First-principles data

When O at the Ru(0001)/TiN(111) coincidence interface with Ti-terminated TiN (most favorable segregation site, 1 solute per 1.01 nm², supercell with 16:13 surface cells, rotation angle 13.9°, in-plane strains in TiN of 0.3% and 0.3%) is calculated with r²SCAN (remark: an idealized interface, with no sites tried inside the TiN), the distance between the oxygen solute and its closest titanium neighbor is 2.02 Å, the distance between the oxygen solute and its closest ruthenium neighbor is 2.21 Å, the distance between the oxygen solute and its closest nitrogen neighbor is 2.70 Å, the net Bader charge of the O solute is -1.24 e and the Voronoi cell volume of the O solute is 9.8 Å3. When O solute at the CSL-matched Rh(111)‖Ti(0001) interface (ground-state site, 1 solute atom / 1.00 nm², 16:13 surface-cell match, in-plane rotation 13.9°, strain in Ti 1.6% and 1.6%) is calculated with r²SCAN (remark: an idealized interface, with no sites tried inside the Ti; a lower structure may exist), the distance between the oxygen solute and its closest titanium neighbor is 1.91 Å and the Voronoi cell volume of the O solute is 10.8 Å3.